First-principles data

formula; space group; system; method; calculated bandgap [eV]; measured
MoTaAlC; P-6m2; -; PBEsol+DMFT; 0.00; -
InGa3TeSe3; Cm; -; DD-r2SCANH; 1.59; -
BaCa; P63/mmc; on the lattice of BaSr; hybrid DFT (HSE06); 0.00; -
RhIrCu4; P4/mmm; -; r2SCAN+SOC; 0.00; -
In2Al2AsBi3; P-4m2; -; hybrid DFT (HSE06); 0.00; -
KNaZnTe2; I-4m2; -; DFT (PBEsol); 0.96; -
Cd5HgSTe5; P3m1; -; DD-RSH-CAM; 1.05; -
BaCaZnTe3; Cmcm; -; HISS; 2.35; -
CdAt2; R-3m; 1 GPa; HSE06+D3; 2.12; -
CoAl7; P2/m; constrained to the AgAl7 lattice; HSEsol+SOC; 0.00; -
Sb3Ga2As5; R3m; -; hybrid DFT (HSE06); 0.00; -
TiAgF6; P-1; biaxial ε_∥ = +1.5%, (001) plane; HISS; 3.88; -
Co4HfNbSi4; Cmmm; uniaxial [100] strain of +1.6%; hybrid DFT (HSE06); 0.00; -
CuAu-ordered copper aluminum diselenide; -; -; DFT-LDA; 1.00; CuAlSe2 (chalcopyrite, I-42d): band gap = 2.67 eV (298 K)
Na2KPO4; I-42m; -; r2SCAN0+SOC; 7.26; -
antiperovskite Mg3NAs; Pm-3m; at 5 GPa; PBEsol0; 3.00; -
Sr2CP2BrI; Cm; -; evGW@r2SCAN; 3.27; -
Zn2WMoN4; P-6m2; -; hybrid DFT (HSE06); 0.93; -
Nb6AlSn; Pm-3; -; hybrid DFT (HSE06); 0.00; -
TiSiC2; P-4m2; uniaxial [100] strain of +1.6%; N12-SX; 1.74; -
CsLiGeF6; P312; biaxial ε_∥ = -3%, (0001) plane; HISS; 9.66; -
LiTiRhPb; F-43m; 2.5 GPa; hybrid DFT (HSE06); 1.54; -
mercury(II) oxide (HgO); P63mc; constrained to the CdO lattice; DFT (PBEsol); 0.00; unstrained HgO (Pnma): band gap = 2.2 eV
calcium perrhenate (CaRe2O8); P-3m1; -; DD-RSH-CAM; 7.77; -